At the transition-state theory on optB88-vdW//r²SCAN+rVV10 level, the reaction [C4H9S]* + SiH2(NEt2)2 → NEt2* + [C4H9S]SiH2(NEt2) (SiH2(NEt2)2 = bis(diethylamino)silane) at a full inhibitor layer of butanethiol (bound by BuSH → C4H9S* + ½ H2; 6.1 per nm²) on bare W(110) (1.48 nm² cell, gas at 10 Pa) (remark: not checked against measurements; from a constrained structure, not a true saddle; the final products' energy is unknown; with estimated vibrations) shows a log10 of the net rate per site in s⁻¹, ignoring competing reactions (150 °C) of -111.0, a log10 of the net rate per site in s⁻¹, ignoring competing reactions (250 °C) of -90.4 and a log10 of the net rate per site in s⁻¹, ignoring competing reactions (350 °C) of -76.4.

At the transition-state theory on rev-vdW-DF2//r²SCAN+rVV10 level, the reaction Mo(CO)6 → Mo(CO)5* + CO* at a full inhibitor layer of pivalic acid (bound by tBuCOOH → C5H9O2* + ½ H2; 3.9 per nm²) on bare TiN(100) surface (1.78 nm² cell, gas at 10 Pa) (remark: not checked against measurements; from a constrained structure, not a true saddle; its electronic state is in doubt; the final products' energy is unknown; the reference layer relaxed to a lower form; with estimated vibrations) shows a log10 of the net rate per site in s⁻¹, ignoring competing reactions (150 °C) of -72.1, a log10 of the net rate per site in s⁻¹, ignoring competing reactions (250 °C) of -58.7 and a log10 of the net rate per site in s⁻¹, ignoring competing reactions (350 °C) of -49.6.

According to transition-state theory on ωB97M-V//r²SCAN+rVV10, the reaction [C4H9S]* + ZrCl4 → Cl* + [C4H9S]ZrCl3 at a full inhibitor layer of butanethiol (bound by BuSH + OH* → C4H9S* + H2O; 3.3 per nm²), less one molecule per cell, on a-HfO2 slab with 6.7 surface OH per nm² (1.19 nm² cell, gas at 10 Pa) (remark: not checked against measurements; from a constrained structure, not a true saddle; one patch of a glass that a learned potential made; the separated products may be too high; with estimated vibrations) has a log10 of the net rate per site in s⁻¹, ignoring competing reactions (150 °C) of -7.0, a log10 of the net rate per site in s⁻¹, ignoring competing reactions (250 °C) of -1.5 and a log10 of the net rate per site in s⁻¹, ignoring competing reactions (350 °C) of 1.7.

At the transition-state theory on r²SCAN+rVV10 level, the reaction O-[C10H23Si]* + HfCp(NMe2)3 → O-Hf(C5H5)(NMe2)2* + [C10H23Si]NMe2 (HfCp(NMe2)3 = (cyclopentadienyl)tris(dimethylamido)hafnium) at a full inhibitor layer of (dimethylamino)dimethyl(octyl)silane (bound by SiMe2(nOct)(NMe2) + H* → SiC10H23* + C2H7N; 2.8 per nm²), less one molecule per cell, on a-SiO2 slab with 4.1 surface OH per nm² (1.45 nm² cell, gas at 10 Pa) (remark: not checked against measurements; one patch of a glass that a learned potential made; the reference layer relaxed to a lower form; the slab has a lower form; with estimated vibrations) shows a log10 of the net rate per site in s⁻¹, ignoring competing reactions (150 °C) of -30.5, a log10 of the net rate per site in s⁻¹, ignoring competing reactions (250 °C) of -25.8 and a log10 of the net rate per site in s⁻¹, ignoring competing reactions (350 °C) of -22.6.

At the transition-state theory on r²SCAN+rVV10 level, the reaction Hf(NMe2)4 → Hf(NMe2)3* + NMe2* (Hf(NMe2)4 = tetrakis(dimethylamido)hafnium) at a full inhibitor layer of butylsilane (bound by SiH3(nBu) → SiC4H10* + H2; 6.3 per nm²) on bare Ru(0001) slab (1.57 nm² cell, gas at 10 Pa) (remark: not checked against measurements; a surface atom is drawn up, over an unknown barrier; from a constrained structure, not a true saddle; its electronic state is in doubt; the final products' energy is unknown; the inhibitors move aside, over an unknown barrier; the reference layer relaxed to a lower form; with estimated vibrations) shows a log10 of the net rate per site in s⁻¹, ignoring competing reactions (150 °C) of -81.3, a log10 of the net rate per site in s⁻¹, ignoring competing reactions (250 °C) of -67.1 and a log10 of the net rate per site in s⁻¹, ignoring competing reactions (350 °C) of -57.3.

According to transition-state theory on rev-vdW-DF2//r²SCAN+rVV10, the reaction Ru(EtCp)(dmpd) → Ru(dmpd)* + EtCp* (Ru(EtCp)(dmpd) = (2,4-dimethylpentadienyl)(ethylcyclopentadienyl)ruthenium) at a full inhibitor layer of aniline (bound by aniline → C6H6N* + ½ H2; 5.4 per nm²) on bare Cu(111) slab (1.48 nm² cell, gas at 10 Pa) (remark: not checked against measurements; a surface atom is drawn up, over an unknown barrier; from a constrained structure, not a true saddle; the final products' energy is unknown; with estimated vibrations) has a log10 of the net rate per site in s⁻¹, ignoring competing reactions (150 °C) of -34.6, a log10 of the net rate per site in s⁻¹, ignoring competing reactions (250 °C) of -28.2 and a log10 of the net rate per site in s⁻¹, ignoring competing reactions (350 °C) of -23.9.

According to transition-state theory on rev-vdW-DF2//r²SCAN+rVV10, the reaction GeCl4 → GeCl3* + Cl* (with one of the surface's OH pulled off it and onto the Ge, so that the unit has no bond to the surface) on a-Al2O3 slab with 7.2 surface OH per nm² (1.11 nm² cell, gas at 10 Pa) (remark: this method missed its lab check on sticking probabilities; a lower path may exist; a product has no bond to the surface, and might desorb; includes a surface proton's move; one patch of a glass that a learned potential made; the product can fall back, so it assumes a further step that takes 1 s; the saddle may be that of another motion; the slab has a lower form; with estimated vibrations) has a log10 of the net rate per site in s⁻¹, ignoring competing reactions (150 °C) of -3.3, a log10 of the net rate per site in s⁻¹, ignoring competing reactions (250 °C) of -5.1, a log10 of the net rate per site in s⁻¹, ignoring competing reactions (350 °C) of -6.5 and a log10 of the net rate per site in s⁻¹, ignoring competing reactions (450 °C) of -7.5.

At the transition-state theory on optB88-vdW//r²SCAN+rVV10 level, the reaction Mo(CO)6 → Mo(CO)5* + CO* at a full inhibitor layer of C6H6 (bound by C6H6 → C6H5* + ½ H2; 2.6 per nm²) on bare Mo(110) slab (1.54 nm² cell, gas at 10 Pa) (remark: not checked against measurements; from a constrained structure, not a true saddle; the inhibitors move aside, over an unknown barrier; the rate leaves out the wait in a deeper state, so may be far too fast; the top is only an upper limit; the top may be a constrained point on the way into the layer; with estimated vibrations) shows a log10 of the net rate per site in s⁻¹, ignoring competing reactions (150 °C) of -3.2, a log10 of the net rate per site in s⁻¹, ignoring competing reactions (250 °C) of -3.2 and a log10 of the net rate per site in s⁻¹, ignoring competing reactions (350 °C) of -3.2.